{"formula": "Zn3PdRh2", "sg": "P4/mmm, tetragonal", "xc": "r²SCAN+D3(BJ)-ATM", "formation energy [eV atom⁻¹]": -0.51}